At the GFN1-xTB (tight binding) level, In3Al2P5 (I-4m2) (-2% biaxial strain in the (001) plane) shows an energy relative to the unstrained cell of 5.003 meV/atom and a mean in-plane stress, positive in tension of -1.672 GPa. According to PET-OMat-S (machine-learned potential), TaPd₂Al (P4/mmm) (biaxially strained by -1% in the (001) plane) has an energy relative to the unstrained cell of 2.420 meV/atom and a mean in-plane stress, positive in tension of -2.500 GPa. According to PET-MAD-S 1.6 (machine-learned potential), Cd₂Mg₃S₂Te₃ (R3m) (biaxially strained by -1% in the (0001) plane) has an energy relative to the unstrained cell of 1.516 meV/atom and a mean in-plane stress, positive in tension of -0.809 GPa. According to optB88-vdW, HgP₂ (Pna2₁) (under uniaxial strain of +0.75% in the [001] direction) has an energy relative to the unstrained cell of 0.237 meV/atom and a uniaxial stress, positive in tension of 0.437 GPa. At the MACE-MPA-0 (machine-learned potential) level, KNa2BiBr6 (R3) (-0.8% biaxial strain in the (0001) plane) shows an energy relative to the unstrained cell of 0.304 meV/atom and a mean in-plane stress, positive in tension of -0.171 GPa. At the LDA level, KNaCu2Se2 (P-3m1) (-3% biaxial strain in the (0001) plane, other dimensions held) shows an energy relative to the unstrained cell of 24.33 meV/atom and a mean in-plane stress, positive in tension of -6.828 GPa. According to PET-MAD-S 1.6 (machine-learned potential), LuScAs2O8 (I-4m2) (+1.5% shear strain between [001] and [100]) has an energy relative to the unstrained cell of 0.662 meV/atom and a shear stress of 1.174 GPa. At the PET-MAD-S 1.6 (machine-learned potential) level, chalcopyrite ZnSnAs₂ (biaxially strained by -0.5% in the (001) plane) shows an energy relative to the unstrained cell of 0.331 meV/atom and a mean in-plane stress, positive in tension of -0.424 GPa. At the PBEsol level, MgCu₂In₂S₅ (Cm) (biaxially strained by +4.5% in the (010) plane) shows an energy relative to the unstrained cell of 30.77 meV/atom and a mean in-plane stress, positive in tension of 5.046 GPa. According to SevenNet-0 (machine-learned potential), CdGaAlSSe₃ (P1) (biaxially strained by -2% in the (001) plane) has an energy relative to the unstrained cell of 2.581 meV/atom and a mean in-plane stress, positive in tension of -0.816 GPa. According to r2SCAN, fluorite CaF₂ (under uniaxial strain of -2.25% in the [111] direction) has an energy relative to the unstrained cell of 2.376 meV/atom and a uniaxial stress, positive in tension of -2.277 GPa. At the r2SCAN+rVV10 level, InGa₃PSb₃ (P3m1) (under uniaxial strain of -1% in the [0001] direction) shows an energy relative to the unstrained cell of 1.052 meV/atom and a uniaxial stress, positive in tension of -1.217 GPa.